DFT results

Q: What does DD-r2SCAN give for a Re-on-Hf substitution in monoclinic HfO₂ (total magnetic moment 0 μB for q = -3 and 1 μB for q = -4, metastable configuration at q = -3) (remark: one charge is never the lowest (negative U); a lower electronic state was found; the host also self-traps holes; such values missed their lab check)?
A: The E_em for hole capture at q = -4 (vertical, if radiative) is 3.67 eV and the vertical excitation energy from the VBM to the defect level, initial charge state -3 is 5.77 eV.

Q: What does PBEsol on r2SCAN+rVV10 geometries give for a shorted capacitor of polar (Pca21) Hf0.5Zr0.5O2 (111) between Au(111) electrodes (6 cation planes thick, ordered alloy, fcc Au strained to fit the film, abrupt single-domain model, polarization counted from cubic fluorite) (remark: the same calculation in HSE06 missed its lab check; the electrode is strained by up to 7.2%; an electrode reconstructed)?
A: The electron SBH at the interface on the tail side of the polarization vector is 2.25 eV, the electron SBH at the interface on the head side of the polarization vector is 1.91 eV, the Schottky barrier for holes Φ_Bp (P away from the contact) is 1.78 eV and the p-type SBH (polarization into the interface) is 2.12 eV.

Q: What does RPBE//rev-vdW-DF2 give for cyclo[C(CC)CHCHC(CH)CHCH]_ads → cyclo[C(C)CHCHC(CC)CHCH]_ads + H_ads at the ruthenium (0001) surface (remark: not checked against measurements)?
A: The ΔE_rxn (species adsorbed separately) is -0.16 eV.

Q: What does HSE06 hybrid DFT give for a Ga-on-N antisite in wurtzite GaN (charge +3, spin 1/2, about Cs symmetry, nucleus: Ga with 3 N at 1.89 Å, 3.38 Å from the atom with the most spin) (remark: this charge is never the stable one; the isotropic part lacks core polarization)?
A: The isotropic hyperfine parameter a(⁶⁹Ga) is 28.4 MHz and the dipolar hyperfine coupling T(⁶⁹Ga) (A∥ = A_iso + 2T) is 6.02 MHz.

Q: What does r2SCAN meta-GGA give for an O vacancy with one H inside, in amorphous InWO (cation ratio In:W = 14:1) (H attached to W (1.76 Å) and a second W (2.11 Å), 2.30 Å from the closest O, charge state q = -1) (remark: a learned potential made the glass; this method's wavenumbers just missed their lab check)?
A: The frequency of the highest harmonic H mode is 1751 cm^-1 and the Bader atomic charge of H is -0.42 e.

Task: estimate the ωB97M-V//ωB97X-D3(BJ) result for Cl atom loss from gas-phase RuClBr⁻ to give RuBr⁻ (remark: not checked against measurements).
Answer: energy of dissociation at 0 K 5.27 eV

Q: What does r2SCAN-D4//ωB97X-D3(BJ) give for S⁻ formation from gas-phase RuS by electron attachment with loss of atomic Ru (remark: not checked against measurements; an atom's spin-orbit lowering may be too small)?
A: The minimum energy thermochemically required for the reaction at 0 K is 2.24 eV.

Q: What does LAK give for interstitial O in a stack of monoclinic HfO2(010) between W(110) electrodes with 5.6 more O per nm² (interface 2, 1.3 Å from the electrode's surface plane, 9.4×10¹³ /cm²) (remark: one site in one model)?
A: The number of electrons the electrode gains from the defect, from Bader analysis is -1.12 and the Bader charge of the O atom is -1.30 e.

Task: estimate the ωB97X-D3(BJ) result for gaseous MoMeF3⁺ (doublet, cation of: trifluoro(methyl)molybdenum).
Answer: zero point energy (ZPE) 1.148 eV, lowest vibrational frequency in the harmonic approximation 50 cm^-1 and maximum harmonic vibrational wavenumber 3149 cm^-1

Q: What does r2SCAN meta-GGA give for an O atom (bonded to 1 In and 3 Zn; 2.29 Å from the defect) at interstitial H (charge +1; as a hydroxyl; nearest metals Zn at 2.3 Å, Zn at 2.4 Å, Zn at 2.5 Å, Zn at 2.6 Å and In at 2.7 Å) in non-crystalline In–Ga–Zn oxide with [In]:[Ga]:[Zn] = 1:1:4 (remark: such values missed their lab check; a learned potential made the glass; the sign means little, as η is near 1)?
A: The C_Q(¹⁷O) is -2.55 MHz and the quadrupole asymmetry parameter η is 0.99.

Q: What does rev-vdW-DF2 give for the band of the twist of SiH2 bonded to Ge and Si (one mode per cell) at the reacting site before the step SiH2* → SiH* + H* (bridging neighbouring atoms of two dimers in one row (Si and Ge)) on otherwise clean Si(001)-(2×1) surface (A_cell = 2.4 nm²)?
A: The harmonic wavenumber is 556 cm^-1.

Task: estimate the ωB97M-V//ωB97X-D3(BJ) result for the gas-phase dissociation 4-FC6H4NH2⁺ → C6H4F (SMILES Fc1cc[c]cc1) + NH2⁺ (parent molecule: 4-fluoroaniline) (remark: not checked against measurements).
Answer: energy of dissociation at 0 K 8.00 eV

Q: What does r2SCAN meta-GGA give for the (310) twin in MnP-type NiSi?
A: The maximum interstitial hole radius (hole center to nearest nucleus) is 2.08 Å.

Q: What does r2SCAN+rVV10 give for the reaction C4H10O3P* + H2O → BuPO3H2 + OH* at a full inhibitor layer of butylphosphonic acid (bound by BuPO3H2 + OH* → PC4H10O3* + H2O; 0.7 per nm²) on model SiOCH: methylated a-SiO₂, 2.8 Si-CH₃ nm⁻², 1.4 OH nm⁻² (slab cell with a surface area of 1.45 nm²) (remark: this method missed its lab check on layers' densities and losses; one patch of a glass that a learned potential made; the products lie above the transition state; the saddle covers only an earlier part of the step; the slab may have a lower form)?
A: The ΔE‡ (from the adsorbed state) is 0.63 eV and the transition-state level, with the zero of energy at the separated reactants is 0.07 eV.

Task: estimate the ωB97M-V//ωB97X-D3(BJ) result for gaseous [GaF3]2 (name: gallium trifluoride dimer).
Answer: weight of Ga-centered 4s orbitals in the rearranged anion's excess-electron orbital 48 %, weight of F-centered 2p orbitals in the rearranged anion's excess-electron orbital 24 %, weight of Ga-centered 4p orbitals in the rearranged anion's excess-electron orbital 20 %, share of the molecular orbital holding the rearranged anion's excess electron that falls outside the free atoms' occupied shells 7 % and RMS radius of the excess-electron orbital in the rearranged anion 1.6 Å

Task: estimate the B3LYP-D4/C-PCM result for Si–O bond cleavage in SiH₂(OH)–OSiH₃ (HSQ cluster model) by OH⁻ in aqueous solution (associative pathway, 3 additional explicit waters, etchant concentration 1 mol/L) (remark: this method missed its lab check).
Answer: G(top) − G(bottom) at 25 °C for the two points that set the ωB97M-V barrier 54.8 kJ mol⁻¹

Task: estimate the r2SCAN meta-GGA result for ZnO (space group P6₃mc) (wurtzite, (11-20)[0001] shear, all other stress components relaxed).
Answer: ρv² of the slowest elastic wave under 17.5% shear strain 21.4 GPa and ρv² of the slowest elastic wave under 24.5% shear strain 7.2 GPa

Q: What does r2SCAN+rVV10 give for a C atom (in C5H5Mg; bonded to H and 2 C) of reacted MgCp2 (split into C5H5Mg (on O and Zn) and C5H5 (on In)) on bare amorphous InGaZnO4 (coverage 0.86 per nm²) (remark: one small patch, and a learned potential made the glass; other products may be lower)?
A: The C-H bond distance is 1.08 Å, the smallest bond length d(C–C) is 1.39 Å, the longest C–C bond length is 1.44 Å and the height along the surface normal, measured from the adsorbate-free slab's topmost heavy atom is 0.7 Å.

Task: estimate the PBEsol ΔSCF on HSE06 geometries result for a Si atom (bonded to 3 Si at 2.35 to 2.40 Å; 2.2 Å from the defect's centre; 4.6 Å into the Si from the interface) at a Si vacancy (charge -1; spin moment 1 μB; 4.8 Å into the Si from the interface) in a stack of SiO₂-covered Si(110) (remark: atoms' shifts narrowly missed their lab check; one small model of the interface; the frozen core made Si's shifts 12% too large in test molecules).
Answer: initial-state component of the Si 2p binding-energy shift, referenced to the average peak position inside the pristine silicon -0.35 eV

Task: estimate the r2SCAN meta-GGA result for a Ga atom (bonded to 4 O; 2.83 Å from the defect) at an O vacancy (charge +2; the missing O was bonded to 3 Ga; nearest metals Ga at 2.4 Å, Ga at 2.5 Å, Ga at 2.6 Å, Ga at 2.8 Å and Zn at 3.0 Å) in amorphous Ga-Zn mixed oxide with a molar Ga-to-Zn ratio of 2:1 (remark: such values missed their lab check; a learned potential made the glass; includes a lasting rearrangement of the glass).
Answer: nuclear quadrupole coupling constant C_Q of ⁷¹Ga 20.6 MHz and quadrupole asymmetry parameter η 0.33

Q: What does RPBE//rev-vdW-DF2 give for CH₃N(CH₃)CH₂C(CH₂)O* → CH₃N(CH₃)CHC(CH₂)O* + H* on Cu(111) (remark: not checked against measurements)?
A: The ΔE_rxn (species adsorbed separately) is 0.28 eV.

Task: estimate the LAK on r2SCAN geometries result for a Ga atom (bonded to 5 O; 3.90 Å from the defect) at an O vacancy (charge +2; the missing O was bonded to 3 Ga; nearest metals Ga at 2.0 Å, Ga at 2.1 Å, Ga at 2.2 Å, Zn at 2.7 Å and Zn at 3.1 Å) in amorphous In-Ga-Zn oxide (In:Ga:Zn = 1:2:1) (remark: such values missed their lab check; a learned potential made the glass).
Answer: nuclear quadrupole coupling constant C_Q of ⁷¹Ga 18.2 MHz

Task: estimate the optB88-vdW//rev-vdW-DF2 result for the reaction CH2NH* → CH2* + NH* on Rh(111) (remark: the same calculation in rev-vdW-DF2 missed its lab check).
Answer: forward barrier E_a,fwd, referenced to the adsorbed reactant 1.34 eV and TS energy vs. gas-phase reactant -0.31 eV

Task: estimate the transition-state theory on rev-vdW-DF2//r2SCAN+rVV10 result for the reaction MoCl5 → MoCl5* (between the inhibitors) at a full inhibitor layer of acetylacetone (enol) (bound by Hacac → C5H7O2* + ½ H2; 2.7 per nm²) on clean Co(0001) (in-plane cell area 1.47 nm², pressure of the gas 10 Pa) (remark: not checked against measurements; each molecule is taken to wait as the bound ion; from a constrained structure, not a true saddle; other bonds change too; the inhibitors move aside, over an unknown barrier; the top may be a constrained point on the way into the layer; with estimated vibrations).
Answer: log10 of the reverse rate constant in s⁻¹ at 400 °C 1.6

Task: estimate the rev-vdW-DF2 result for Mo(CO)₃/MoSi₂(10-11) (hexagonal phase, Si termination) (remark: this method missed its lab check).
Answer: ΔE_form (ref. Mo(s), CH₄(g), H₂O(g), H₂(g)) 3.91 eV

Q: What does r2SCAN+rVV10 give for a freestanding (110)-oriented monoclinic ZrO₂ (P21/c) thin film with a thickness of 4 cation layers (bare surfaces) (remark: not checked against measurements)?
A: The mean cation–anion bond length in cation layer 1 (numbered from the surface, average of the two faces) is 2.079 Å and the mean cation–anion bond length in cation layer 2 (numbered from the surface, average of the two faces) is 2.126 Å.

Q: What does HSE06 hybrid DFT give for interstitial H near the interface of amorphous Al2O3 on β-Ga2O3(-201) (0.0 Å into the β-Ga2O3 from interface 2, bonded to 1 O at charge +1, bonded to 1 Ga at charge -1) (remark: one site in one model; its depth differs with its charge)?
A: The spin-only total magnetic moment of the supercell, charge state -1 is 0.00 Bohr magnetons, the length of the shortest bond formed by the H atom, with Ga, charge state -1 is 1.576 Å and the IAO partial charge on H (charge state -1) is -0.18 e.

Task: estimate the r2SCAN+rVV10 result for the etch step (*NH)(*O)SiF2 + H2O(g) → (*NH)SiF2(OH) + *OH (H2O breaking the Si-O back bond; once the site has reacted with 1 HF) on amorphous Si₂N₂O with NH₂, OH and NH surface densities of 1.7, 3.4 and 3.4 nm⁻², respectively (at the Si that starts bonded to F at 1.58, F at 1.60, O at 1.62 and N at 1.68 Å, whose 1.62 Å bond breaks, 1.18 nm² cell) (remark: this method missed its lab check on barriers; a higher saddle may lie on the way; its edge-sharing tetrahedra may be unusually reactive; one patch of a glass that a learned potential made; one site of one small amorphous model; the surface is metastable, as it has a lower form).
Answer: intrinsic activation barrier (referenced to the adsorbed reactants) 1.60 eV, transition-state energy minus the sum of the isolated reactant energies 1.08 eV and activation energy of the reverse reaction 1.04 eV

Q: What does r2SCAN + Boltzmann transport with a constant mean free path give for Pt₅MgAs (space group P4/mmm) (r²SCAN geometry) (remark: this method missed its lab check)?
A: The low-field ordinary Hall constant at 295 K for a field applied along the a direction (positive if hole-like) is 5.21 ×10⁻¹⁰ m³/C, the normal Hall coefficient at 295 K in a weak magnetic field parallel to c (negative for n-type conduction) is 2.46 ×10⁻¹⁰ m³/C and the directionally averaged low-field Hall coefficient R_0 at T = 295 K is 4.29 ×10⁻¹⁰ m³/C.

Task: estimate the RPBE on rescaled r2SCAN geometries result for a B interstitial defect in AlNi₃ (space group Pm-3m) (p(B₂H₆) = p(H₂) = 1 bar, assuming no compound formation) (remark: not checked against measurements; run without spin, though r2SCAN would give the crystal moments; beyond the dilute limit, so only a formal value).
Answer: log10 of the boron solubility (atoms per host atom) at 100 °C 16.5, log10 of the boron solubility (atoms per host atom) at 400 °C 11.1 and log10 of the boron solubility (atoms per host atom) at 800 °C 8.7

Q: What does transition-state theory on r2SCAN+rVV10 give for the reaction Hf(NMe2)4 → C8H23HfN4* + H* (by C-H scission; Hf(NMe2)4 = tetrakis(dimethylamido)hafnium) at a full inhibitor layer of (dimethylamino)trimethylsilane (bound by SiMe3(NMe2) → SiC5H14N* + ½ H2; 2.0 per nm²), less one molecule per cell, on clean W(110) (in-plane cell area 1.48 nm², pressure of the gas 10 Pa) (remark: not checked against measurements; an unconfirmed saddle; with estimated vibrations)?
A: The Arrhenius activation energy at 250 °C, relative to the adsorbed state is 0.34 eV, the log10 of the prefactor of the reaction from the adsorbed state in s⁻¹ at 250 °C is 13.1, the decadic logarithm of the rate coefficient in s⁻¹ for reaction out of the adsorbed state at 250 °C is 9.8, the log10 of the reverse rate constant in s⁻¹ at 250 °C is 4.6 and the decadic logarithm of the reaction probability per incident molecule at 250 °C is 0.0.

Task: estimate the ωB97M-V//ωB97X-D3(BJ) result for neutral loss of OH on electron ionization of gaseous ReO₂(OH) (products: ReO₂⁺ + OH + 2 e⁻) (remark: not checked against measurements; a ground state's spin is unsure).
Answer: minimum energy thermochemically required for the reaction at 0 K 14.59 eV